formula & symmetry & case & functional & remark & result \\
\hline
hydroxylated (-111) surface of monoclinic HfO2 with 2.3 terminal and 2.3 bridging OH groups per nm² & - & N atom (bonded to 2 C and Si, and to Hf of the surface) of intact adsorbed SiMe3(NMe2), adsorbed at a surface density of 0.76 × 10¹⁴ per cm² & r2SCAN on r2SCAN+rVV10 geometries & - & Bader charge of N (ground state) -1.46 e; Bader charge of N (with the core hole, counting its charge) -1.30 e; adsorbate's gain of Bader electrons with the core hole (which overstates the charge transfer) 0.16 \\
bare AlN(10-10) & - & surface N atom (bonded to 3 Al, and to Si of the adsorbate; 0.2 Å above the adsorbate-free surface's top heavy atom) beside reacted SiMe2(NMe2)2 (split into C4H12NSi (on Al and N) and C2H6N (on Al)), coverage 1.08 per nm² & r2SCAN on r2SCAN+rVV10 geometries & other products may be lower & Bader charge of N (ground state) -2.38 e; Bader charge of N (with the core hole, counting its charge) -1.77 e \\
dried amorphous SiO2 surface with strained, exposed Si and a free OH density of 1.4 nm⁻² & - & N atom (bonded to 2 C and Hf) of intact adsorbed HfCp(NMe2)3, adsorbed at a surface density of 0.69 × 10¹⁴ per cm² & r2SCAN on r2SCAN+rVV10 geometries & one small patch, and a learned potential made the glass; the surface is metastable, as it has a lower form; partly dissociated, with a bond stretched by over 18% & Bader charge of N (ground state) -1.24 e; Bader charge of N (with the core hole, counting its charge) -1.19 e; adsorbate's gain of Bader electrons with the core hole (which overstates the charge transfer) 0.14 \\
β-Si3N4 & P63/m, No. 176 & complex formed by a Ge substitutional on Si and a C substitutional on Si, defect charge of -2 & DFT (r2SCAN) & - & Bader charge of N (one atom 0.6 Å from the defect's centre) -1.69 e; Bader charge of Si (one atom 2.3 Å from the defect's centre) 3.10 e; Bader charge of N (one atom 2.3 Å from the defect's centre) -1.92 e; Bader charge of N (one atom 2.6 Å from the defect's centre) -2.24 e; Bader charge of N (one atom 2.7 Å from the defect's centre, the lower in value of 2 sorts there) -2.10 e; Bader charge of N (one atom 2.7 Å from the defect's centre, the higher in value of 2 sorts there) -1.91 e \\
Si2N2O & Cmc21, No. 36 & F substitutional on O, charge +1, atom: N with 3 Si at 1.68 to 1.75 Å, 2.7 Å from the defect & DFT (r2SCAN) & - & Bader charge of N (ground state) -2.30 e; change in the Bader charge of N (from the perfect crystal) 0.01 e \\
Ru(0001) surface with a 1/4 ML p(2×2) oxygen adlayer in hcp hollow sites & - & N atom (bonded to 2 H and N, and to Ru of the surface) of intact adsorbed N2H4, adsorbed at a surface density of 0.99 × 10¹⁴ per cm² & r2SCAN on r2SCAN+rVV10 geometries & - & Bader charge of N (ground state) -0.82 e; Bader charge of N (with the core hole, counting its charge) -0.99 e; adsorbate's gain of Bader electrons with the core hole (which overstates the charge transfer) 0.43 \\
bare Si(100) p(2×2) surface with tilted dimers & - & N atom (in H8NSi3; bonded to 3 Si) of reacted trisilylamine (split into H8NSi3 (on Si) and H (on Si)), adsorbed at a surface density of 0.85 × 10¹⁴ per cm² & r2SCAN on r2SCAN+rVV10 geometries & other products may be lower & Bader charge of N (ground state) -2.31 e; Bader charge of N (with the core hole, counting its charge) -1.74 e; adsorbate's gain of Bader electrons with the core hole (which overstates the charge transfer) 0.48 \\
clean TiN(100) & - & surface N atom (bonded to 5 Ti, and to Zr of the adsorbate; 0.1 Å above the adsorbate-free surface's top heavy atom) beside intact adsorbed ZrCl4, adsorbed at a surface density of 0.86 × 10¹⁴ per cm² & r2SCAN on r2SCAN+rVV10 geometries & - & Bader charge of N (ground state) -1.87 e; Bader charge of N (with the core hole, counting its charge) -1.56 e \\
(-111)-oriented monoclinic ZrO2 after surface hydroxylation (4.5 × 10¹⁴ OH/cm² in bridging sites) & - & N atom (in C11H24HfN3; bonded to 2 C and Hf; N-C 1.44 to 1.45 Å, N-Hf 2.04 Å) of reacted HfCp(NMe2)3 (turned into C11H24HfN3 (with H from the slab, on O)), adsorbed at a surface density of 0.75 × 10¹⁴ per cm² & r2SCAN on r2SCAN+rVV10 geometries & other products may be lower & Bader charge of N (ground state) -1.27 e; Bader charge of N (with the core hole, counting its charge) -1.20 e; adsorbate's gain of Bader electrons with the core hole (which overstates the charge transfer) 0.12 \\
GaN & - & complex formed by a N vacancy and a P substitutional on N, charge +1, atom: N with 4 Ga at 1.91 to 1.99 Å, 3.2 Å from the defect & DFT (r2SCAN) & - & Bader charge of N (ground state) -1.60 e; change in the Bader charge of N (from the perfect crystal) 0.01 e \\
pristine Ir(111) & - & N atom (bonded to 3 H, and to Ir of the surface) of intact adsorbed NH3, adsorbed at a surface density of 0.98 × 10¹⁴ per cm² & r2SCAN on r2SCAN+rVV10 geometries & - & Bader charge of N (ground state) -1.19 e; Bader charge of N (with the core hole, counting its charge) -1.31 e; adsorbate's gain of Bader electrons with the core hole (which overstates the charge transfer) 0.47 \\
amorphous Al2O3 with a surface fluorine density of 7.2 nm⁻² & - & N atom (bonded to 3 Si, and to Al of the surface) of intact adsorbed trisilylamine, adsorbed at a surface density of 0.90 × 10¹⁴ per cm² & r2SCAN on r2SCAN+rVV10 geometries & one small patch, and a learned potential made the glass; the surface is metastable, as it has a lower form & Bader charge of N (ground state) -2.34 e; Bader charge of N (with the core hole, counting its charge) -1.76 e; adsorbate's gain of Bader electrons with the core hole (which overstates the charge transfer) 0.12 \\
am-InGaZnO4 with a surface OH concentration of 6.9 per nm² & - & N atom (bonded to 2 C and Hf, and to Ga of the surface) of intact adsorbed HfCp(NMe2)3, adsorbed at a surface density of 0.86 × 10¹⁴ per cm² & r2SCAN on r2SCAN+rVV10 geometries & one small patch, and a learned potential made the glass; the surface is metastable, as it has a lower form & Bader charge of N (ground state) -1.27 e; Bader charge of N (with the core hole, counting its charge) -1.20 e; adsorbate's gain of Bader electrons with the core hole (which overstates the charge transfer) 0.23 \\
pristine Rh(111) & - & N atom (in H3NSi3; bonded to 3 Si, and to Rh of the surface) of reacted trisilylamine (split into H3NSi3 (on Rh) and 6 × H (on Rh)), adsorbed at a surface density of 1.01 × 10¹⁴ per cm² & r2SCAN on r2SCAN+rVV10 geometries & other products may be lower & Bader charge of N (ground state) -2.09 e; Bader charge of N (with the core hole, counting its charge) -1.71 e; adsorbate's gain of Bader electrons with the core hole (which overstates the charge transfer) 1.09 \\
Ti & P63/mmc, No. 194 & N interstitial defect, most favorable position, N 6-fold coordinated by Ti & DFT (r2SCAN) & - & Bader charge of N -1.93 e; Bader volume of N 11.1 Å³ \\